{"formula": "tetragonal HfTi2Ga2", "sg": "P4/mbm, #127", "xc": "HSE06", "calculated band gap [eV]": 0.00}